Computed values

formula; symmetry; theory; DOS at EF [per eV per atom]
SrIrGe2Si; I4mm; r²SCAN; 0.33